DFT results

According to DFT (LDA), Rb2Zn3O4 (C2/c) has a computed widest gap near the Fermi level of 1.413 eV and a computed gap between filled and empty levels of 1.413 eV.

At the DFT (r2SCAN) level, Cs2AuMnBr6 (I4/mmm) shows a computed widest gap near the Fermi level of 0.550 eV and a computed gap between filled and empty levels of 0.403 eV.

At the SOGGA level, the Ge_{As} defect in a sheet of AsP (12.5% Ge-doped) shows a computed widest gap near the Fermi level of 0.764 eV and a computed gap between filled and empty levels of 0.374 eV.

At the hybrid DFT (HSE06) level, a neutral P-on-Ga antisite (site 2 of 7) in Ga7P6As (R3m) (42-atom cell) shows a computed widest gap near the Fermi level of 0.594 eV and a computed gap between filled and empty levels of 0.463 eV.